DFT results

r²SCAN gives CaLaIr2Ga [Imm2, #44] a bulk modulus K of 105 GPa.
r²SCAN predicts that La2Au3In [Fmmm, #69] has a R at λ = 450 nm of 41 %, a R at λ = 550 nm of 56 %, a R at λ = 633 nm of 58 % and a R at λ = 650 nm of 59 %.